Sc6Zr3SO2 [C2/m]; MACE-MPA-0 (machine-learned potential); transverse speed of sound in a polycrystal 2.808 km/s; elastic Debye temperature 352.8 K